compound	space group	case	theory	remark	result
Hf (single atom) / free-standing pristine 1L 1H-MoS2	-	-	RPBE on r²SCAN+rVV10 geometries	the same calculation in r2SCAN+rVV10 missed its lab check	transition-state energy relative to the isolated atom, for passage through the sheet 0.81 eV
Si2Cl6 adsorbed on bare anatase TiO2(101)	-	coverage 0.86 per nm², intact	RPBE-D3//r²SCAN+rVV10	not checked against measurements; at best metastable, as a reacted form is lower in r2SCAN+rVV10	adsorption energy, negative when adsorption is favourable -0.66 eV
rearrangement of adsorbed Ta(NH2)I3 to adsorbed Ta(HI)(NH)I2 on the N-terminated (10-11) surface of ε-TaN	-	-	rev-vdW-DF2	this method missed its lab check; the barrier may be far too high, as the path may not begin at the reactant's lowest pose; only an estimate, as no saddle converged	forward barrier Ea,fwd, referenced to the adsorbed reactant 1.74 eV
3C-carborundum	-	Y incorporated on the C sublattice	G0W0 from r²SCAN + r²SCAN relaxation energies	an unsure finite-size correction; less sure for a partly filled d or f shell; not converged with the cell's size; not checked against measurements	transition level (4+/3+) above Ev 0.26 eV; triple donor level (3+/2+) above Ev 1.13 eV
adsorbate-free W (110) facet	-	Ti atom (in C6H18N3Ti; bonded to 3 N, and to 2 W of the surface) of the adsorbed product of the step Ti(NMe2)4 → Ti(NMe2)3* + NMe2*, 0.88 nm⁻² coverage	RPBE ΔSCF on r²SCAN+rVV10 geometries	not checked against measurements; the product may have lower forms; less sure for a transition metal in a compound	core-level Ti 2p3/2 binding-energy shift (relative to Ti bonded to 4 N in gaseous Ti(NMe2)4, after adding the adsorbate-free surface's work function) -1.44 eV
copper	#225	substrate-free layer, 0.88 nm thick, parallel to the (110) plane, 7-layer slab	PBEsol on rescaled r²SCAN geometries	this method missed its lab check on elements' work functions	work function 4.44 eV
bare TiN(100) substrate compared with an amorphous Si3N4 substrate exposing 4.3 NH2 and 4.3 NH sites per nm²	-	initial uptake of RuO4 after the inhibitor 1,3-dimethylimidazol-2-ylidene (100 Pa; a layer with a one-molecule gap in each cell wherever it stays), precursor partial pressure 10 Pa	transition-state theory on rev-vdW-DF2//r²SCAN+rVV10 (no better than guessing on published processes)	this method missed its lab check on sticking probabilities; first steps on ideal surfaces, not a film's selectivity; one patch of a glass that a learned potential made; the limits are for a further step that takes 1 s or no time; the slab has a lower form; this approach missed its lab check on selectivity; uptake on TiN(100) may be too high	lower-bound log₁₀ uptake-rate ratio, TiN(100)/Si3N4, at 350 °C 7.8; log10 of the TiN(100)/Si3N4 uptake rate ratio, upper limit, at 350 °C 10.1
TS2 of Si-N scission by H3PO4(aq) (silicon nitride modeled as the cluster Si(NH2)F2-NHSiH3)	-	3 further explicit waters, etchant at 1 mol/L, associative path; at this point: Si-O forms	ωB97M-V/SMD//B3LYP-D4	-	Wiberg bond index of the Si–N bond to the leaving group 0.72; IAO atomic charge at the Si centre 1.89 e; charge of the departing N atom in the intrinsic atomic orbital basis -1.18 e; bond order (Wiberg) of the nascent Si–O bond 0.09
fully oxygen-covered TiN(111), with the O adatoms extending the N sublattice and a third of them carrying H	-	C atom (in C4H8O; bonded to H, C and O, and to O of the surface) of reacted butanal (turned into C4H9O2 (with OH from the slab, on Ti)), 1.08 nm⁻² coverage	RPBE ΔSCF on r²SCAN+rVV10 geometries	its lab check passed, but had no case like this; an idealized termination; other products may be lower	C 1s binding energy (referenced to the Fermi level, calibrated to one measured line) 287.43 eV
MoOI2 on Si/Mo(110) at an Si precoverage of 14.3 atoms/nm²	-	surface cell area 1.12 nm²	rev-vdW-DF2	the surface itself rearranges	q_ads (Bader) -1.75 e; ΔΦ_ads -0.23 eV; harmonic ν_max of the adsorbate 540 cm-1
isolated neutral Be–Cd diatomic system	-	pair energy minus the sum of the isolated-atom energies, lowest state found	scalar-relativistic PBE0	not checked against measurements	interatomic potential energy U(r) at r = 0.9 Å 60.07 eV; interatomic potential energy U(r) at r = 1 Å 38.96 eV; interatomic potential energy U(r) at r = 1.1 Å 26.15 eV; interatomic potential energy U(r) at r = 1.2 Å 18.05 eV; interatomic potential energy U(r) at r = 1.3 Å 12.70 eV; interatomic potential energy U(r) at r = 1.4 Å 9.055 eV
gaseous Fe(C4H6)(CO)3⁺	-	doublet, cation of: (butadiene)tricarbonyliron	r²SCAN-D4//ωB97X-D3(BJ)	-	ΔEel(doublet → quartet) 1.04 eV
amorphous InZnO_x (In/Zn = 1/1)	-	O atom (bonded to 3 In and 1 Zn; to 4 In without the defect; 3.51 Å from the defect) at interstitial H (charge +1; as a hydroxyl; nearest metals In at 2.5 Å, In at 2.7 Å, In at 2.7 Å, Zn at 2.8 Å and Zn at 2.9 Å)	HSE06 on r²SCAN geometries	such values missed their lab check; a learned potential made the glass; includes a lasting rearrangement of the glass	¹⁷O quadrupole coupling constant (C_Q) 2.49 MHz
thermal ALD of TaSi2 on Si-terminated TaSi2(10-12) from TaCl5, then Si2H6	-	doses: 10 Pa for 2 s then 100 Pa for 10 s, with 5 s purges	a mean-field microkinetic model on rev-vdW-DF2 (worse than guessing on published processes)	this model missed its lab check; some by-products' volatility is assumed; saturation is unsure, as dense layers rebuild the surface; rests on which adsorbates are assumed to crowd each other; a dose's limit may be the assumed depth at some temperatures	T_min of the ALD window (scan range 50–400 °C) 275 °C; upper edge of the ALD window within the scanned range of 50 to 400 °C 400 °C
perovskite SrHfO3:Ba (4 Ba_Sr per 8 f.u.)	-	one quasi-random cell, stress-free, space group Pmm2	r²SCAN+rVV10	not checked against measurements	O character of the VBM 0.97; proportion of the conduction band edge derived from hafnium states 0.85; proportion of the conduction band edge derived from oxygen states 0.06; proportion of the conduction band edge derived from strontium states 0.05
amorphous InGaZnO4 quenched at 270 K/ps	-	Zn atom (neighbours O at 1.95, 2.01, 2.04 and 2.47 Å; H at 1.70 Å; nearest metal Zn at 3.01 Å; 1.7 Å from the defect) at an O vacancy holding one H (charge +1; as H on metal; the missing O was bonded to 2 In and 2 Zn; nearest metals Zn at 1.7 Å, Zn at 2.0 Å, In at 2.1 Å, In at 3.0 Å and In at 3.5 Å)	HSE06 on r²SCAN geometries	such values missed their lab check; a learned potential made the glass	⁶⁷Zn quadrupolar coupling constant C_Q 11.4 MHz; ηQ 0.74
Zn-doped, O-deficient anatase TiO2 (2 Zn_Ti + 2 V_O in 8 f.u.)	-	most stable of the configurations tested, unstressed, P21 space group, axes in the ideal anatase setting with a ≤ b	r²SCAN+rVV10	not checked against measurements; the anatase cell is probably only metastable; the anatase cell is partly reconstructed; an anion lies between two sites, so this means little; includes local shifts around the defects	mean Ti polar displacement along the a axis 0.000 Å; mean Ti polar displacement ⟨ub⟩ 0.000 Å; average polar displacement of Ti along c 0.015 Å; ionic polarisation (point-charge model, formal valences) 9.4 μC/cm²
Ir substituting for Ta in amorphous Ta50N32O18	-	mean across local environments, one per site	PBEsol on r²SCAN geometries	not checked against measurements; a learned potential made the glass; some hops differ from the host atom's; sites were chosen for an easy hop of the host's atom	energy gained on bringing a Ta vacancy from far away to a neighbouring site 0.23 eV
gaseous PtOCl2	-	name: dichlorooxoplatinum	r²SCAN-D4//ωB97X-D3(BJ)	not checked against measurements	VDE (anion) 3.67 eV
diamond (carbon)	-	Ce on a lattice site, charge state +2	r2SCAN meta-GGA	-	on-site force constant of Ce along the softest direction 32.1 eV/Å²; middle eigenvalue of the on-site force-constant matrix of Ce 32.1 eV/Å²; maximum principal value of the onsite force-constant tensor Φii of the cerium atom 78.1 eV/Å²
an isolated pair of neutral Cu and In atoms	-	lowest electronic state found, positive if the In end is positive	scalar-relativistic r²SCAN	-	μ at 0.3 Å separation 1.13 D; μ at 0.35 Å separation 0.33 D; μ at 0.4 Å separation 1.62 D; μ at 0.45 Å separation 0.46 D; μ at 0.5 Å separation -1.16 D; μ at 0.6 Å separation -1.41 D
monoclinic hafnium(IV) oxide	-	B incorporated on the Hf sublattice, charge -1, B relaxed off the site, like an interstitial beside a vacancy, no free-carrier scattering, 1e20 defects/cm³, axes a < b < c	HSE06 (partly with r²SCAN force constants) + T-matrix and Boltzmann transport	the same calculation in r2SCAN missed its lab check on dopants that give free carriers; the defect's scattering is probably a little low; the host's anharmonic force constants fit less well than usual	κph (∥ a, 300 K) 10.1 W m⁻¹ K⁻¹; lattice thermal conductivity along the b axis at 300 K 10.6 W m⁻¹ K⁻¹; lattice thermal conductivity perpendicular to the ab plane at 300 K 8.81 W m⁻¹ K⁻¹
disordered RuO2/Ru(0001) with 3.8 OH nm⁻², a stand-in for ruthenium's native oxide	-	inhibitor layer of acetylacetone (enol) (bound by Hacac + OH* → C5H7O2* + H2O), 1.57 nm² supercell	rev-vdW-DF2//r²SCAN+rVV10	r2SCAN+rVV10 missed its lab check on layers' densities and losses; its electronic state is in doubt; one patch of a glass that a learned potential made; sensitive to the site	saturated surface coverage, with filling stopped when sites run out or the energy gain per further molecule is more than 1.2 eV below that of the first 2.5 molecules per nm²
reactant complex of the gas-phase abstraction Ni(dmap)2 + H → Ni(CH3N(CH3)CHCH(CH3)O)(dmap) + H2	-	doublet; dmap: 1-dimethylamino-2-propoxide	ωB97M-V//ωB97X-D3(BJ)	not checked against measurements	H − H(separated reactants) at 298 K -80.7 kJ mol⁻¹
the gas-phase dissociative ionization e⁻ + TeO2 → TeO + O⁺ + 2 e⁻	-	-	CCSD(T)//ωB97X-D3(BJ)	not checked against measurements	thermodynamic threshold energy at 0 K 17.41 eV
polar o-phase (Pca21) ZrO2 (001) layer between two grounded Co-terminated CoSi2 (001) contacts	-	8 cation planes thick, fluorite-type CoSi2 strained to fit the film, abrupt single-domain model, polarization counted from cubic fluorite, planes counted from the interface that the polarization points away from	r²SCAN+rVV10	not checked against measurements	PDOS of cation plane 7 at the Fermi level 0.0051 per eV per cation; PDOS of cation plane 8 at the Fermi level 0.068 per eV per cation
GaAs(110), with one OH on each top Ga and one H on each top As	-	etch step *Ga + *AsH2 + HCl(g) → *Ga-Cl + AsH3(g) (HCl turning AsH2 into AsH3; once the site has reacted with 1 HCl), 1.35 nm² cell	HSE06-D3(BJ)//r²SCAN+rVV10	not checked against measurements; a barrierless path may exist; a higher saddle may lie on the way; a lower path may exist; a surface atom is also pulled from its site; other bonds change too; the saddle covers only a later part of the step; the surface is metastable, as it has a lower form	ΔE‡ relative to the adsorbed state 0.78 eV
HfF4(100)	-	reaction HfBr* + 3 F* → Hf vacancy + HfF3Br(g) at a top Hf atom (originally bonded to 6 F), 1.52 nm² surface cell	HSE06-D3(BJ)//r²SCAN+rVV10	not checked against measurements	desorption energy (E_des) of the etch product 3.21 eV
an interstitial O2 molecule in amorphous In-Ga-Zn oxide (In:Ga:Zn = 3:2:1)	-	at a site beside a void where it rests at charge 0 as a triplet O2 molecule, with O bonded to no metal, and O bonded to no metal	HISS	a learned potential made the glass; not checked against measurements, and a related check on crystals missed; one site in one model; includes a lasting rearrangement of the glass	effective two-electron correlation energy (U_eff) -0.37 eV
amorphous multicomponent oxide with In, Ga and Zn cations in a mole ratio of 1:3:2	-	O atom (bonded to 2 Ga and 1 Zn; 2.76 Å from the defect) at interstitial H (charge -1; as H on metal; nearest metals Ga at 1.5 Å, Zn at 2.5 Å, In at 2.5 Å, Ga at 3.0 Å and Zn at 3.4 Å)	r2SCAN meta-GGA	such values missed their lab check; a learned potential made the glass; usually not the lowest form at this charge	¹⁷O quadrupole coupling constant (C_Q) 5.71 MHz; ηQ 0.44
Ga dangling bond (backed by three N) with added Cl near the interface of Al2O3 on Al0.25Ga0.75N(0001)	-	0.8 Å deep in Al0.25Ga0.75N, interface 1, Ga-face (0001) Al0.25Ga0.75N/Al2O3	r2SCAN meta-GGA	one site in one model; shallow levels aren't counted; a lower structure may be missing	charge state stable throughout the band gap of Al0.25Ga0.75N 0.00 e
wurtzite Zn0.67Mg0.33O with Be on 16.7% of the cation sites	-	stress-free, one quasi-random Zn24Mg16Be8O48 cell	HSE06 hybrid DFT	not checked against measurements	basal-plane static dielectric constant at fixed strain 7.47; static dielectric constant parallel to c at constant strain, ε∥^S 8.62